Calculated properties

* AlN, yttrium-zirconium pair (Y_Al–Zr_Al), lowest-energy structure taken separately for each charge: r2SCAN (remark: not checked against measurements) minimum principal component of the elastic dipole tensor, charge state +1, Fermi level at the valence band maximum (positive for expansion) 26.0 eV, elastic dipole tensor, middle principal component, q = +1, E_F at VBM, positive if the defect expands the lattice 28.6 eV, largest eigenvalue of the defect force-dipole tensor at charge +1, with the Fermi level at the valence band edge (positive when the defect expands the lattice) 28.8 eV
* monoclinic HfO2 (space group P21/c), Nb on Hf's site next to interstitial H, in its lowest form at each charge: HSE06 (remark: the supercell may bias an open shell's anisotropy; not checked against measurements) minimum principal component of the elastic dipole tensor, charge state -1, Fermi level at the valence band maximum (positive for expansion) -4.5 eV, elastic dipole tensor, middle principal component, q = -1, E_F at VBM, positive if the defect expands the lattice 2.5 eV, largest eigenvalue of the defect force-dipole tensor at charge -1, with the Fermi level at the valence band edge (positive when the defect expands the lattice) 5.9 eV
* 3C-SiC (space group F-43m, No. 216), sulfur interstitial, at the global minimum of its migration energy profile: PBEsol (remark: not checked against measurements) minimum principal component of the elastic dipole tensor, charge state +2, Fermi level at the valence band maximum (positive for expansion) 19.1 eV, elastic dipole tensor, middle principal component, q = +2, E_F at VBM, positive if the defect expands the lattice 22.8 eV, largest eigenvalue of the defect force-dipole tensor at charge +2, with the Fermi level at the valence band edge (positive when the defect expands the lattice) 42.6 eV
* α-quartz SiO2 (space group P3221, No. 154), germanium-magnesium pair (Ge_Si–Mg_Si), lowest-energy structure taken separately for each charge: r2SCAN (remark: depends on the cell's size; not checked against measurements) lowest eigenvalue of the elastic dipole tensor in charge state 0 (positive for lattice expansion) -12.2 eV, intermediate principal elastic dipole component, charge 0 (sign convention: positive = expansive) 8.8 eV, largest principal value of the elastic dipole tensor in charge state 0 (positive for lattice expansion) 16.5 eV
* GaN, substitutional iridium impurity at the gallium site, lowest-energy structure taken separately for each charge: HSE06 (remark: not checked against measurements) minimum principal component of the elastic dipole tensor, charge state +1, Fermi level at the valence band maximum (positive for expansion) -0.3 eV, elastic dipole tensor, middle principal component, q = +1, E_F at VBM, positive if the defect expands the lattice 4.3 eV, largest eigenvalue of the defect force-dipole tensor at charge +1, with the Fermi level at the valence band edge (positive when the defect expands the lattice) 10.8 eV
* bcc Ta, niobium-vacancy complex (Nb_Ta–V_Ta), at the global minimum of its migration energy profile: RPBE (remark: a rival form or path lies close; the same calculation in PBEsol missed its lab check) lowest principal elastic dipole moment (positive sign: defect expands the lattice) -10.1 eV, intermediate eigenvalue of the elastic dipole tensor (positive for lattice expansion) -9.4 eV, highest principal component of the elastic dipole tensor, P_max (positive for expansion of the host) -9.4 eV
* rhombohedral perovskite LaAlO3, substitutional iron impurity at the aluminum site, lowest-energy structure taken separately for each charge: r2SCAN (remark: rough, as the host's stress is far from linear; the spin is unsure; the supercell may bias an open shell's anisotropy; not checked against measurements) minimum principal component of the elastic dipole tensor, charge state +1, Fermi level at the valence band maximum (positive for expansion) -1.2 eV, elastic dipole tensor, middle principal component, q = +1, E_F at VBM, positive if the defect expands the lattice 0.4 eV, largest eigenvalue of the defect force-dipole tensor at charge +1, with the Fermi level at the valence band edge (positive when the defect expands the lattice) 1.0 eV
* hafnon (HfSiO4), nitrogen-yttrium pair (N_O–Y_Hf), lowest-energy structure taken separately for each charge: r2SCAN (remark: the pair may not be bound; the supercell may bias an open shell's anisotropy; not checked against measurements) minimum principal component of the elastic dipole tensor, charge state -1, Fermi level at the valence band maximum (positive for expansion) 14.9 eV, elastic dipole tensor, middle principal component, q = -1, E_F at VBM, positive if the defect expands the lattice 16.8 eV, largest eigenvalue of the defect force-dipole tensor at charge -1, with the Fermi level at the valence band edge (positive when the defect expands the lattice) 19.9 eV
* GaAs, gallium-nitrogen pair (Ga_As–N_As), lowest-energy structure taken separately for each charge: r2SCAN minimum principal component of the elastic dipole tensor, charge state -2, Fermi level at the valence band maximum (positive for expansion) -11.7 eV, elastic dipole tensor, middle principal component, q = -2, E_F at VBM, positive if the defect expands the lattice -10.3 eV, largest eigenvalue of the defect force-dipole tensor at charge -2, with the Fermi level at the valence band edge (positive when the defect expands the lattice) -9.7 eV
* rutile GeO2, antimony-vacancy pair (Sb_Ge–V_O), lowest-energy structure taken separately for each charge: r2SCAN (remark: not checked against measurements) minimum principal component of the elastic dipole tensor, charge state +1, Fermi level at the valence band maximum (positive for expansion) 4.0 eV, elastic dipole tensor, middle principal component, q = +1, E_F at VBM, positive if the defect expands the lattice 11.1 eV, largest eigenvalue of the defect force-dipole tensor at charge +1, with the Fermi level at the valence band edge (positive when the defect expands the lattice) 16.8 eV
* A-type La2O3, hafnium-hydrogen pair (Hf_La–H_i), lowest-energy structure taken separately for each charge: HSE06 (remark: not checked against measurements) lowest eigenvalue of the elastic dipole tensor in charge state 0 (positive for lattice expansion) -3.4 eV, intermediate principal elastic dipole component, charge 0 (sign convention: positive = expansive) -0.6 eV, largest principal value of the elastic dipole tensor in charge state 0 (positive for lattice expansion) 4.0 eV
* C (space group Fd-3m), O on C's site next to a vacancy of C, in its lowest form at each charge: HSE06 lowest eigenvalue of the elastic dipole tensor in charge state 0 (positive for lattice expansion) -1.3 eV, intermediate principal elastic dipole component, charge 0 (sign convention: positive = expansive) -1.3 eV, largest principal value of the elastic dipole tensor in charge state 0 (positive for lattice expansion) 6.8 eV